DFT results

Q: What does TM give for the point defect I_Te (site 6 of 7) in VMo3SeTe7 (P3m1, No. 156) (substitution level 1/21)?
A: The net μ_spin per cell is 1.979 Bohr magnetons and the largest atomic spin magnetic moment is 0.675 Bohr magnetons.

Q: What does DFT (PBEsol) give for Lu substituting for Hf in Ba2HfO4 (I4/mmm) (1 in 5) (remark: doubtful)?
A: The net μ_spin per cell is 0.938 Bohr magnetons.

Task: estimate the r2SCAN meta-GGA result for the point defect Ag_Mg in Bi2CdMgLi2 (P-4m2, No. 115) (substitution level 1/4) (remark: doubtful).
Answer: net μ_spin per cell 0.406 Bohr magnetons and largest atomic spin magnetic moment 0.040 Bohr magnetons

Task: estimate the rMGGAC result for the point defect C_N in MgHN (Ama2, No. 40) (substitution level 1/16).
Answer: net μ_spin per cell 1 Bohr magnetons and largest atomic spin magnetic moment 0.375 Bohr magnetons

Q: What does GAM give for the point defect Hf_Ti in ilmenite nickel titanate (R-3, No. 148) (substitution level 1/8) (remark: not the ground state)?
A: The net μ_spin per cell is 16 Bohr magnetons and the largest atomic spin magnetic moment is 1.514 Bohr magnetons.

Q: What does r2SCAN+rVV10 give for the neutral point defect V_Ga (site 2 of 7) in Ga7P4As2Sb (Cm, No. 8) (42-atom supercell) (remark: doubtful: the moment doesn't fit the electron count, so bands are partly filled on this k-mesh)?
A: The net μ_spin per cell is 2 Bohr magnetons and the largest atomic spin magnetic moment is 0.352 Bohr magnetons.

Task: estimate the DFT (PBEsol) result for Y substituting for Ba in BaTiO3 (P21/m) (1 in 6).
Answer: net μ_spin per cell 1 Bohr magnetons and largest atomic spin magnetic moment 0.260 Bohr magnetons

Task: estimate the r2SCAN meta-GGA result for the point defect Au_Si in 3C-silicon carbide (F-43m, No. 216) (substitution level 1/27) (remark: doubtful).
Answer: net μ_spin per cell 0.185 Bohr magnetons and largest atomic spin magnetic moment 0.024 Bohr magnetons